First-principles data

Formula	Case	Theory	Remark	Result
clean ruthenium (0001) surface	reaction Co(iPr-amd)2 → Co(iPr-amd)* + iPr-amd* (Co(iPr-amd)2 = bis(N,N'-diisopropylacetamidinato)cobalt), surface cell area 1.57 nm²	rev-vdW-DF2//r2SCAN+rVV10	r2SCAN+rVV10 missed its lab check on barriers; a higher saddle may lie on the way; crowded by its periodic images	transition-state energy (relative to the separated reactants) -3.57 eV
methylated amorphous SiO2 (a model of SiOCH), with 2.8 Si-CH3 and 1.4 OH per nm²	reaction O-H* + Ru(tmm)(CO)3 → O-Ru(CO)3(tmm·H)* (Ru(tmm)(CO)3 = tricarbonyl(trimethylenemethane)ruthenium) at a full inhibitor layer of 1,3-diisopropylimidazol-2-ylidene (bound by IiPr + H* → C9H17N2*; 0.7 per nm²), 1.45 nm² cell, gas at 10 Pa	transition-state theory on r2SCAN+rVV10	not checked against measurements; one patch of a glass that a learned potential made; the slab may have a lower form; with estimated vibrations	log10 of the prefactor of the reaction from the adsorbed state in s⁻¹ (250 °C) 13.1; log10 of the rate constant of the reaction from the adsorbed state in s⁻¹ (250 °C) -12.1
bare TiN(100) surface	reaction Mo(CO)6 → Mo(CO)5* + CO* at a full inhibitor layer of trichloro(propyl)silane (bound by Si(nPr)Cl3 → SiC3H7Cl2* + Cl*; 1.7 per nm²), less one molecule per cell,, surface cell area 1.78 nm²	r2SCAN+rVV10	not checked against measurements; its electronic state is in doubt	transition-state energy (relative to the separated reactants) -0.49 eV; activation barrier (from the adsorbed state) 0.81 eV; shift of the transition-state energy by the inhibitor (inhibited less uninhibited surface, each at its best site) 0.59 eV; reaction energy (from the separated reactants to the adsorbed products) -0.74 eV
clean tungsten (110) surface	HfCl4 adsorbed on a full inhibitor layer of benzoic acid (bound by PhCOOH → C7H5O2* + ½ H2; 2.0 per nm²), supercell area 1.48 nm², p$_{gas}$ = 10 Pa	transition-state theory on r2SCAN+rVV10	not checked against measurements; the inhibitors move aside, over an unknown barrier; with estimated vibrations	log10 of the equilibrium fractional coverage by the intact molecule, ignoring reactions (250 °C) -6.8
a-HfO$_2$ with a surface OH coverage of 6.7 per nm²	reaction C8H11O2Si* + H2O → C8H12O3Si + H* at a full inhibitor layer of trimethoxy(phenyl)silane (bound by SiPh(OMe)3 + H* → SiC8H11O2* + CH4O; 2.5 per nm²), supercell area 1.19 nm², p$_{gas}$ = 10 Pa	transition-state theory on r2SCAN+rVV10	this method missed its lab check on layers' densities and losses; a higher saddle may lie on the way; one patch of a glass that a learned potential made; the loss may only thin the layer; with estimated vibrations	log10 of the net rate per site in s⁻¹, ignoring competing reactions (150 °C) -7.5; log10 of the net rate per site in s⁻¹, ignoring competing reactions (250 °C) -5.5; log10 of the net rate per site in s⁻¹, ignoring competing reactions (350 °C) -4.0; log10 of the net rate per site in s⁻¹, ignoring competing reactions (450 °C) -3.0
Si$_{0.5}$Ge$_{0.5}$(100)-p(2×2) (bare surface, buckled dimers)	reaction Si3H8 → SiH2(SiH3)* + SiH3*, surface cell area 1.22 nm²	r2SCAN+rVV10	this method missed its lab check on barriers; a higher saddle may lie on the way; a lower path may exist; an unconfirmed saddle; one random arrangement of the alloy	activation barrier (from the adsorbed state) 0.21 eV; transition-state energy (relative to the separated reactants) -0.57 eV
bare Cu(111)	reaction [C4H11O3Si]H* + HfCp(NMe2)3 → [C4H11O3Si]Hf(C5H5)(NMe2)2* + HNMe2 (HfCp(NMe2)3 = (cyclopentadienyl)tris(dimethylamido)hafnium) at a full inhibitor layer of butyltrihydroxysilane (bound by Si(nBu)(OH)3 → SiC4H11O3* + ½ H2; 5.4 per nm²), less one molecule per cell,, 1.48 nm² cell	rev-vdW-DF2//r2SCAN+rVV10	not checked against measurements; from a constrained structure, not a true saddle; the reference layer relaxed to a lower form	transition-state energy (relative to the separated reactants) 2.43 eV; activation barrier (from the adsorbed state) 2.93 eV
Ge(100)-(2×1):H with one H per dimer atom	reaction Ge-H* + AsH3 → Ge-AsH2* + H2, surface cell area 1.28 nm²	HSE06-D3(BJ)//r2SCAN+rVV10	not checked against measurements	reaction energy (from the separated reactants to the adsorbed products) -0.68 eV; reaction energy (from the separated reactants to the separated products) -0.61 eV; desorption energy of the gaseous product 0.07 eV
a-Si$_3$N$_4$ with an areal density of 4.3 per nm² for NH$_2$ and 4.3 per nm² for NH	HfCl4 adsorbed on a full inhibitor layer of phenol (bound by phenol → C6H5O* + H*; 1.7 per nm²), less one molecule per cell,, supercell area 1.16 nm², p$_{gas}$ = 10 Pa	transition-state theory on rev-vdW-DF2//r2SCAN+rVV10	not checked against measurements; one patch of a glass that a learned potential made; the slab has a lower form; with estimated vibrations	log10 of the equilibrium fractional coverage by the intact molecule, ignoring reactions (250 °C) 0.0
bare Mo(110) vs. β-Si$_3$N$_4$(0001) (6.0 nm⁻² OH, 6.0 nm⁻² NH)	initial uptake of bis(ethylbenzene)molybdenum with no inhibitor, precursor partial pressure 10 Pa	transition-state theory on rev-vdW-DF2//r2SCAN+rVV10 (no better than guessing on published processes)	this method missed its lab check on sticking probabilities; first steps on ideal surfaces, not a film's selectivity; the limits are for a further step that takes 1 s or no time; the slab has a lower form; this approach missed its lab check on selectivity; uptake on Mo(110) may be too high; uptake on hydroxylated Si3N4 may be too low	lower limit of log10 of the uptake rate on Mo(110) over that on hydroxylated Si3N4 (150 °C) 14.3; lower limit of log10 of the uptake rate on Mo(110) over that on hydroxylated Si3N4 (250 °C) 12.6; lower limit of log10 of the uptake rate on Mo(110) over that on hydroxylated Si3N4 (350 °C) 11.5; upper limit of log10 of the uptake rate on Mo(110) over that on hydroxylated Si3N4 (150 °C) 18.4; upper limit of log10 of the uptake rate on Mo(110) over that on hydroxylated Si3N4 (250 °C) 18.5; upper limit of log10 of the uptake rate on Mo(110) over that on hydroxylated Si3N4 (350 °C) 18.0
amorphous MoO$_3$ with 4.1 OH/nm² (model of the native oxide on Mo)	reaction Ru(tmm)(CO)3 → Ru(tmm)(CO)2* + CO (Ru(tmm)(CO)3 = tricarbonyl(trimethylenemethane)ruthenium) at a full inhibitor layer of aniline (bound by aniline + OH* → C6H6N* + H2O; 2.7 per nm²), less one molecule per cell,, supercell area 1.46 nm², p$_{gas}$ = 10 Pa	transition-state theory on optB88-vdW//r2SCAN+rVV10	not checked against measurements; from a constrained structure, not a true saddle; one patch of a glass that a learned potential made; with estimated vibrations	Arrhenius activation energy of the reaction from the adsorbed state (250 °C) 1.98 eV; log10 of the rate constant of the reaction from the adsorbed state in s⁻¹ (250 °C) -5.0; log10 of the reaction probability per collision (250 °C) -11.9